We ran WC on neutral antisite vanadium on the Ni sublattice in NiVSi (F4̄3m) (24-atom cell, from the pure elements) (remark: doubtful: it includes the strain energy of another functional's geometry) and found that its ΔEf is 0.66 eV.
We ran MACE-MPA-0+D3(BJ) (machine-learned potential) on the neutral Zr vacancy (V_{Zr}) in TiZrO₄ (I4̄m2) (under +1.6% of biaxial strain in the (001) plane, 30-atom cell, from the pure elements) and found that its ΔEf is 15.32 eV.
We ran DFT-LDA on the neutral Al vacancy (V_{Al}) (site 1 of 3) in Al₂O₃ (R3̄) (70-atom cell, O-rich) (remark: doubtful: it includes the strain energy of another functional's geometry) and found that its ΔEf is 4.57 eV.
When a neutral Ga vacancy in In3GaN4 (P3m1) (32-atom cell, from the pure elements) is calculated with PBE+D3(BJ) (remark: doubtful: it includes the strain energy of another functional's geometry), the ΔEf is 6.34 eV.
We ran DFT (PBEsol) on a neutral O vacancy (next to 1 Cd, 1 Sn and 2 Zn) in CdZn3Sn2O8 (Imm2) (28-atom cell, from the pure elements) and found that its ΔEf is 3.21 eV.
We ran DFT (r2SCAN) on a neutral As self-interstitial (Asᵢ) in Al₄PAs₃ (Amm2) (64-atom cell, from the pure elements) (remark: doubtful: it includes the strain energy of another functional's geometry) and found that its ΔEf is 3.71 eV.
We ran r²SCAN+D4 on the neutral P vacancy (V_{P}) (site 2 of 4) in GaIn₃P₄ (P1) (32-atom cell, from the pure elements) (remark: doubtful: it includes the strain energy of another functional's geometry) and found that its ΔEf is 2.87 eV.
When neutral antisite Ta on the Nb sublattice (Ta_{Nb}) in NbTaO₅ (P2₁/m) (28-atom cell, from the pure elements) is calculated with DFT (PBEsol) (remark: doubtful: it includes the strain energy of another functional's geometry), the ΔEf is -0.46 eV.
When a neutral interstitial O atom (Oᵢ) in hcp Ag (36-atom cell, from the pure elements) is calculated with MACE-MPA-0 (machine-learned potential), the ΔEf is 0.13 eV.
We ran vdW-DF-cx on a neutral Si-on-Ge antisite in SnGeSi6 (P-42m) (32-atom cell, from the pure elements) (remark: doubtful: it includes the strain energy of another functional's geometry) and found that its ΔEf is -0.07 eV.
When a neutral interstitial Li atom (Liᵢ) in rutile (TiO₂) (24-atom cell, O-rich) is calculated with DFT (PBEsol), the ΔEf is -1.21 eV.
When the neutral Al vacancy (V_{Al}) in cubic Laves phase Al₂Lu (24-atom cell, Al-rich) is calculated with MACE-MPA-0 (machine-learned potential), the ΔEf is 1.61 eV.
When the neutral Ga vacancy (V_{Ga}) (site 4 of 5) in Al₂Ga₅As₇ (Cm) (42-atom cell, from the pure elements) is calculated with DFT-LDA (remark: doubtful: it includes the strain energy of another functional's geometry), the ΔEf is 3.50 eV.
We ran MACE-MPA-0 (machine-learned potential) on the neutral S vacancy (Vac_{S}) (next to 4 Sc and 1 V) in VScSi₂S₂ (P4mm) (24-atom cell, from the pure elements) and found that its ΔEf is 2.69 eV.
We ran DFT (PBE) on the neutral Au vacancy (V_{Au}) in BiSnCuAu (P3m1) (36-atom cell, from the pure elements) and found that its ΔEf is 0.74 eV.
When neutral antisite Si on the Ge sublattice (Si_{Ge}) in Si₂CGe (P4̄m2) (under -1% of biaxial strain in the (001) plane (on the ordered crystal's own axes), 32-atom cell, from the pure elements) is calculated with PET-OMat-S (machine-learned potential), the ΔEf is -0.24 eV.
We ran PET-OMat-S+D3(BJ) (machine-learned potential) on the neutral S vacancy (V_{S}) in a sheet of Sn₂SeS₃ (36-atom cell, from the pure elements) and found that its ΔEf is 1.82 eV.
We ran MS2 on neutral antisite Si on the Mo sublattice (Si_{Mo}) in A15 Mo₃Si (Pm3̄n) (32-atom cell, Mo-rich) (remark: doubtful: it includes the strain energy of another functional's geometry) and found that its ΔEf is 2.26 eV.
We ran SevenNet-l3i5 (machine-learned potential) on the neutral K vacancy (V_{K}) in AuNa₂KO₂ (Pnnm) (24-atom cell, from the pure elements) and found that its ΔEf is 1.76 eV.
When a neutral S vacancy (site 3 of 4) in NbMo3S8 (P-6m2) (36-atom cell, from the pure elements) is calculated with MACE-MPA-0 (machine-learned potential) (remark: doubtful: it includes the strain energy of another functional's geometry), the ΔEf is 2.32 eV.
When a neutral Lu vacancy in LuTe2 (P4/nmm) (24-atom cell, Te-rich) is calculated with DFT (PBE) (remark: doubtful: it includes the strain energy of another functional's geometry), the ΔEf is 0.24 eV.
We ran vdW-DF2 on neutral antisite Hf on the Ti sublattice (Hf_{Ti}) in TiHfO₄ (Pmn2₁) (24-atom cell, from the pure elements) and found that its ΔEf is -1.16 eV.
We ran DFT (PBEsol) on a neutral O self-interstitial (Oᵢ) in Ag₃LiO₂ (Ibam) (24-atom cell, from the pure elements) (remark: doubtful: it includes the strain energy of another functional's geometry) and found that its ΔEf is 1.00 eV.
When neutral antisite Ga on the Nb sublattice (Ga_{Nb}) in A15 GaNb₃ (32-atom cell, Nb-rich) is calculated with PET-OMAD-S (machine-learned potential), the ΔEf is 0.59 eV.
When the neutral P vacancy (V_{P}) (site 4 of 4) in Hf₃Si₃P₈ (C2) (28-atom cell, from the pure elements) is calculated with PET-OMat-S (machine-learned potential), the ΔEf is 0.98 eV.
We ran vdW-DF-C09 on the neutral W vacancy (V_{W}) in WTaS₂Se₂ (P3m1) (24-atom cell, from the pure elements) (remark: doubtful: it includes the strain energy of another functional's geometry) and found that its ΔEf is 5.01 eV.
When a neutral interstitial C atom (Cᵢ) in WC-type NbN (P6̄m2) (36-atom cell, Nb-rich) is calculated with DFT (PBEsol), the ΔEf is 5.29 eV.
When a neutral Zr vacancy in Ba2ZrTiO6 (Fm-3m) (40-atom cell, from the pure elements) is calculated with PET-OMat-S (machine-learned potential), the ΔEf is 14.65 eV.
When a neutral Br self-interstitial (Brᵢ) in vacancy-ordered double perovskite SnRb₂Br₆ (36-atom cell, from the pure elements) is calculated with PET-OMat-S (machine-learned potential) (remark: doubtful: the cell's symmetry or starting geometry may have kept it from a lower structure), the ΔEf is 1.37 eV.
When neutral antisite Ti on the Hf sublattice (Ti_{Hf}) in SnTiHf₂O₈ (Immm) (24-atom cell, from the pure elements) is calculated with DFT (PBE) (remark: doubtful: it includes the strain energy of another functional's geometry), the ΔEf is 1.21 eV.
When a neutral interstitial N atom (Nᵢ) in body-centered cubic W (32-atom cell, from the pure elements) is calculated with DFT (PBE) (remark: doubtful), the ΔEf is 1.39 eV.
We ran DFT (PBE) on a neutral O self-interstitial (Oᵢ) in ZnMgO₂ (P3m1) (36-atom cell, from the pure elements) (remark: doubtful: it includes the strain energy of another functional's geometry) and found that its ΔEf is 2.04 eV.